First-principles data

At the RPBE on rescaled rev-vdW-DF2 geometries level, substitutional S at the W site 5.1 Å below the Si-terminated (112) surface of tetragonal WSi2 (S moves off-site on relaxation) (remark: the same calculation in rev-vdW-DF2 missed its lab check on pure metals) shows a formation energy of substitutional S on the W site relative to H2S(g) − H2(g) and W(s) of 4.61 eV. According to r²SCAN+rVV10 on rescaled rev-vdW-DF2 geometries, a single hydrogen atom substituted into the iridium lattice 2.2 Å beneath the (111) face (H sits at the side of the vacancy, whose formation is included) (remark: the same calculation in rev-vdW-DF2 missed its lab check on pure metals) has a substitution energy (H taken from gaseous ½ H2, Ir returned to solid Ir) of 1.26 eV and a ΔE_seg (this site minus the equivalent site at 4.4 Å depth) of -0.82 eV. At the r²SCAN level, Si substituted at the W position in non-crystalline W4N (averaged over sites) (remark: not checked against measurements; a learned potential made the glass) shows a formation energy of the substitutional atom, bulk Si and W references of -0.46 eV. At the RPBE on rescaled rev-vdW-DF2 geometries level, Br in place of one Si atom 4.4 Å below the Si-terminated tetragonal MoSi2(112) surface (remark: the same calculation in rev-vdW-DF2 missed its lab check on pure metals) shows a reaction energy for substituting Br for Si, consuming HBr(g) and yielding ½ H2(g) and Si(s) of 4.31 eV.